Task: estimate the MACE-MPA-0 (machine-learned potential) result for a neutral C self-interstitial in Sn5Ge6C (Cm) (36-atom cell, μ_i = μ_i(pure element)).
Answer: defect formation enthalpy ΔH_f 1.04 eV

Q: What does MACE-MPA-0+D3(BJ) (machine-learned potential) give for a neutral Pb-on-Ca antisite in Ca2PbI6 (P-31m) (27-atom cell, μ_i = μ_i(pure element))?
A: The defect formation enthalpy ΔH_f is 3.09 eV.

Task: estimate the DFT-HSE06 result for a neutral Al vacancy (site 2 of 2) in Y4Al2O9 (P21/c) (60-atom cell, from the pure elements).
Answer: defect formation enthalpy ΔH_f 12.62 eV

Task: estimate the MACE-MPA-0 (machine-learned potential) result for a neutral Ga-on-Au antisite in BaAu2Ga2 (I4/mmm) (25-atom cell, μ_i = μ_i(pure element)).
Answer: defect formation enthalpy ΔH_f 0.13 eV

Q: What does DFT-HSE06 give for a neutral Ga monovacancy (5-fold site) in BaGa3Al4 (P4/mmm) (32-atom cell, μ_i = μ_i(pure element)) (remark: doubtful: it includes the strain energy of another functional's geometry)?
A: The defect formation enthalpy ΔH_f is 1.54 eV.

Task: estimate the PET-OMat-S (machine-learned potential) result for a neutral V-on-Fe antisite in VFe2Pt9 (P4/mmm) (48-atom cell, from the pure elements).
Answer: defect formation enthalpy ΔH_f -0.94 eV

Q: What does mBEEF give for a neutral Rh monovacancy in TiRh2Al (I4/mmm) (32-atom cell, μ_i = μ_i(pure element)) (remark: doubtful: it includes the strain energy of another functional's geometry)?
A: The defect formation enthalpy ΔH_f is 2.78 eV.

Task: estimate the r2SCAN+D3(BJ)-ATM result for a neutral O monovacancy in a sheet of CaOCl (24-atom cell, μ_i = μ_i(pure element)) (remark: doubtful: it includes the strain energy of another functional's geometry).
Answer: defect formation enthalpy ΔH_f 0.89 eV